Formula; Symmetry; Case; Functional; Remark; ²⁵Mg nuclear quadrupole coupling constant [MHz]; net spin within the atom's Voronoi cell [electrons]
MgO; Fm-3m; F on O's site next to a vacancy of Mg, charge 0, spin 1/2, about C4v symmetry, nucleus: Mg with 6 O at 2.04 to 2.15 Å, 2.15 Å from the atom with the most spin, mean of 4 alike; r2SCAN on HSE06 geometries; HSE06, which gave the structure, may spread the hole too far; 2.28; -0.005